DFT results

1. NbW2S5Te, neutral missing S atom (VS) (site 4 of 5) in a sheet, 27-atom cell: HSE06 density of states within about 0.4 eV of the Fermi level 0.153 states/eV per atom